When the Σ13 (510)/[001] symmetric tilt boundary in a bcc niobium bicrystal is calculated with r2SCAN, the radius of the largest interstitial hole, to the nearest nucleus is 2.34 Å. We ran a collision-limit estimate on r2SCAN-D4//PBE0-D3(BJ) on the gas-phase reaction ZrCl3(NMe2) → ZrCl2(NMe2) + Cl (remark: not checked against measurements) and found that its log10 of an upper bound on the high-pressure rate constant in s⁻¹ (200 °C) is -37.2, its log10 of an upper bound on the high-pressure rate constant in s⁻¹ (300 °C) is -27.8 and its log10 of an upper bound on the high-pressure rate constant in s⁻¹ (400 °C) is -21.2. We ran PBEsol on r2SCAN+rVV10 geometries on a zero-bias MIM junction of FE Hf0.5Zr0.5O2(111) (Pca2_1) with Ru(0001) on both sides (6 cation planes thick, ordered alloy, hcp Ru strained to fit the film, abrupt single-domain model, polarization counted from cubic fluorite, with Al in place of all the outermost cations and 1/2 O removed for each outermost cation at its top interface, polarized toward the top interface) (remark: not checked against measurements) and found that its shift of the top interface's electron barrier from the stoichiometric interface's is -0.18 eV. We ran PBEsol on r2SCAN+rVV10 geometries on a free-standing (100) film of 6 cation layers cut from polar orthorhombic (Pca21) Hf0.5Zr0.5O2 (polar axis c, Hf and Zr in alternate planes, with 1 HCl taken up on each face per 26 Å² cell) (remark: not checked against measurements) and found that its surface energy (mean of both faces, relative to the crystal and free HCl at 0 K) is 0.54 J/m², its energy relative to the bulk monoclinic (P21/c) phase and free HCl at 0 K is 197.4 meV per cation, its energy of the crystal that it was cut from relative to the bulk monoclinic (P21/c) phase is 55.2 meV per cation and its energy change from the bare film (per HCl taken up, negative if favorable) is -1.604 eV. We ran rev-vdW-DF2 on CH4 on Ni-terminated δ-Ni2Si(100), indexed with b < a < c and found that its zero-point energy change on adsorption is 0.02 eV, its net Bader charge on the adsorbate is 0.01 e, its work function change on adsorption (one adsorbate per 1.05 nm²) is -0.41 eV and its highest harmonic wavenumber of the adsorbate is 3077 cm-1. When an H atom (neighbours Ga at 1.66 Å (which has 3 O), Zn at 1.96 Å (2 O), Zn at 2.04 Å (4 O); nearest O at 2.66 and 2.67 Å) at an O vacancy holding one H (charge 0; as H on metal; the missing O was bonded to 1 Ga and 2 Zn; nearest metals Zn at 1.9 Å, Ga at 1.9 Å, Zn at 2.2 Å, Ga at 2.8 Å and Zn at 2.9 Å) in amorphous InGaZnO4 is calculated with r2SCAN (remark: a learned potential made the glass; the structure isn't a minimum in HSE06; this form is never the stable one in HSE06), the net s spin on the atom (in its PAW sphere) is 0.014 electrons. We ran HISS on interstitial hydrogen near the Si4O5N2/Si(001) heterointerface (0.9 Å into the Si from interface 2, bonded to 1 N at charge +1, bonded to 1 Si at charge -1, Fermi level at the VBM of Si, against H2 molecules) (remark: one site in one model; not checked against measurements) and found that its formation energy (charge +1) is -0.08 eV and its formation energy (charge 0) is 1.44 eV. We ran PBEsol (partly with r2SCAN force constants) + T-matrix and Boltzmann transport on sodium at the silicon position (Na_Si) in 4H-silicon carbide (polytype 4H, cubic (k) Si site, charge state -3, N_def = 1E20 cm^-3, carrier scattering of phonons omitted) (remark: the same calculation in r2SCAN missed its lab check on dopants that give free carriers; the defect's scattering is probably a little low; from a small supercell, whose images affect the defect strongly) and found that its mean phonon-defect scattering rate from the force-constant change alone (2 THz) is 0.31 ns⁻¹, its mean phonon-defect scattering rate from the force-constant change alone (3 THz) is 1.8 ns⁻¹, its mean phonon-defect scattering rate from the force-constant change alone (4 THz) is 11 ns⁻¹, its mean phonon-defect scattering rate from the force-constant change alone (6 THz) is 210 ns⁻¹, its mean phonon-defect scattering rate from the force-constant change alone (8 THz) is 110 ns⁻¹ and its mean phonon-defect scattering rate from the force-constant change alone (12 THz) is 110 ns⁻¹.